Calculated properties

[DD-PBE0 on HSE06 geometries] β-silicon nitride, C_Si–O_N pair, charge 0, spin 1/2, on the N site with 3 Si at a mean 1.73 Å, about Cs symmetry, nucleus: N with 1 C at 1.44 Å and 2 Si at 1.77 Å, 1.44 Å from the atom with the most spin (remark: the sign means little, as η is near 1): ¹⁴N quadrupole coupling constant e²qQ/h = -3.01 MHz